First-principles data

Formula; Symmetry; Method; Remark; Hole mass (harmonic mean over directions) [m_e]
BeZn7S5Se3; P3m1; r2SCAN+rVV10; -; 0.440
Al2STe2; Imm2; LMBJ; doubtful; 0.792
ZrSn3S8; R-3m; r2SCAN+rVV10; -; 0.989
Sr2SnTe3; Immm; TASK; -; 0.367